Simulation summary

HSE06 run on ordered NbAs0.125P0.875 (space group Cmm2), under biaxial strain of +0.8% in the (010) plane finished: density of states within about 0.4 eV of the Fermi level = 0.137 states/eV per atom, energy relative to the unstrained cell = 2.061 meV/atom, mean in-plane stress, positive in tension = 2.558 GPa
r2SCAN+D4 run on Ba2MgInAu4Zn4 (space group C2/m) finished: density of states within about 0.4 eV of the Fermi level = 0.417 states/eV per atom
rSCAN run on NiPtAu8 (space group P4/m) (remark: doubtful: the average over energy may be far from the value at the Fermi level itself, and can even change the other way) finished: density of states within about 0.4 eV of the Fermi level = 0.565 states/eV per atom
r2SCAN+rVV10 run on CoRh3Fe2Ga2 (space group Fmmm) finished: density of states within about 0.4 eV of the Fermi level = 0.447 states/eV per atom, spin polarisation near the Fermi level = -13.82 %, largest spin moment on one atom = 3.322 μB, energy of mixing from Co2FeGa and Rh2FeGa in the P4/mmm structure = 15.67 meV/atom
PBEsol run on Ta3AlC2 MAX phase, uniaxial ε_[0001] = +1.5%, ε_⊥ = 0 finished: density of states within about 0.4 eV of the Fermi level = 0.192 states/eV per atom, energy relative to the unstrained cell = 3.513 meV/atom, uniaxial stress, positive in tension = 5.692 GPa
LAK run on Cr4IrRh3 (space group I4/mmm) finished: density of states within about 0.4 eV of the Fermi level = 0.914 states/eV per atom
LDA run on Cr2AlB2 MAB phase finished: density of states within about 0.4 eV of the Fermi level = 0.560 states/eV per atom
r²SCAN run on LuScTi4Co6 (space group I4/mmm) finished: density of states within about 0.4 eV of the Fermi level = 0.437 states/eV per atom, spin polarisation near the Fermi level = 63.08 %, largest spin moment on one atom = 1.326 μB
rVV10 run on ordered NbSe0.75S1.25 (space group Cm) finished: density of states within about 0.4 eV of the Fermi level = 0.565 states/eV per atom, shear modulus (Hill average) = 28.18 GPa, Young's modulus (Hill average) = 69.64 GPa, highest zone-centre vibration of the computed cell = 353.9 cm⁻¹, energy of mixing from NbSe2 and NbS2 in the P-3m1 structure = -0.134 meV/atom, Poisson's ratio (Hill average) = 0.236
HSE06 run on Ti10CdIn (space group C2/m) finished: density of states within about 0.4 eV of the Fermi level = 0.814 states/eV per atom
PBEsol run on CrNb2CN2 (space group Immm), under biaxial strain of +1.5% in the (010) plane finished: density of states within about 0.4 eV of the Fermi level = 0.475 states/eV per atom, highest zone-centre vibration of the computed cell = 699.6 cm⁻¹, largest spin moment on one atom = 2.034 μB, mean in-plane stress, positive in tension = 8.056 GPa
AM05 run on Sr3NbSn2O9 (space group P-3m1) finished: density of states within about 0.4 eV of the Fermi level = 0.245 states/eV per atom
r2SCAN+rVV10 run on ZrCrGe (space group I4/mmm) (remark: doubtful: the cells may be in different spin or electronic states, so their differences needn't come from the stated change) finished: density of states within about 0.4 eV of the Fermi level = 0.574 states/eV per atom
HSE06 run on Ta2MoCu6Al3 (space group Cmmm) finished: density of states within about 0.4 eV of the Fermi level = 0.309 states/eV per atom, energy of mixing from TaCu2Al and MoCu2Al in the P4/mmm structure = -26.64 meV/atom
AM05 run on Cd3HgSb4As4 (space group R3m), (0001) in-plane biaxial strain of +4.5%, no out-of-plane cell relaxation finished: density of states within about 0.4 eV of the Fermi level = 0.391 states/eV per atom, mean in-plane stress, positive in tension = 3.355 GPa
AM05 run on TaNbCo6Al4 (space group I4/mmm), (001) in-plane biaxial strain of -2.25%, no out-of-plane cell relaxation finished: density of states within about 0.4 eV of the Fermi level = 0.535 states/eV per atom
HSE06 run on HfZrAsP (space group R3m) finished: density of states within about 0.4 eV of the Fermi level = 0.142 states/eV per atom
HSE06 run on SiGe2P4 (space group Fd-3m) finished: density of states within about 0.4 eV of the Fermi level = 0.378 states/eV per atom, highest zone-centre vibration of the computed cell = 404.8 cm⁻¹, energy of mixing from Ge3P4 and Si3P4 in the Fd-3m structure = 57.32 meV/atom
AM05 run on LaNiPdAs2 (space group F222) finished: density of states within about 0.4 eV of the Fermi level = 0.475 states/eV per atom
r²SCAN run on V3CrSe8 (space group P-3m1) finished: density of states within about 0.4 eV of the Fermi level = 0.526 states/eV per atom, spin polarisation near the Fermi level = 74.11 %, largest spin moment on one atom = 2.812 μB
HSE12 run on Nb3W (space group Pm-3n) finished: density of states within about 0.4 eV of the Fermi level = 0.868 states/eV per atom
r²SCAN run on Ti3NbCo4Ni2Al2 (space group Cm) finished: density of states within about 0.4 eV of the Fermi level = 0.776 states/eV per atom, highest zone-centre vibration of the computed cell = 346.3 cm⁻¹
PBEsol run on SnGe8Pb3 (space group Pmm2) finished: density of states within about 0.4 eV of the Fermi level = 0.176 states/eV per atom
r²SCAN run on Al2Co (space group P4/mmm) finished: density of states within about 0.4 eV of the Fermi level = 0.393 states/eV per atom, Drude plasma energy (mean over directions) = 5.878 eV, Drude plasma energy (in the basal plane) = 6.402 eV, Drude plasma energy (along c) = 4.656 eV, resistivity times mean free path, ρλ (mean over directions) = 11.10 10⁻¹⁶ Ω m², resistivity times mean free path, ρλ (in the basal plane) = 9.329 10⁻¹⁶ Ω m²